Task: estimate the r2SCAN result for monoclinic AlCuSi2As4 (Pc).
Answer: mass density 4.39 g/cc, E_compound − E_competing phases 19 meV per atom and cohesion energy 3.76 eV/atom